Calculated properties

| compound | symmetry | theory | volume [Å³/atom] |
|---|---|---|---|
| LaGeTaO6 | P312 | r2SCAN meta-GGA | 13.2 |